formula; space group; case; method; work function φ [eV]
inverse Heusler Fe₂CoGa(100); -; top layer a half-occupied layer of FeCo, then FeGa; r2SCAN; 4.49
Co2 Ga1 Ge2(011̄1); #164; top layer Ge, then Co; r2SCAN; 4.62
Bi1 Ni2 Y5(001); #140; top layer 2 Y, then YNi₂; r2SCAN; 2.94
Cr2P; P-62m; (11-21) surface, ending in CrP over Cr; r2SCAN; 4.32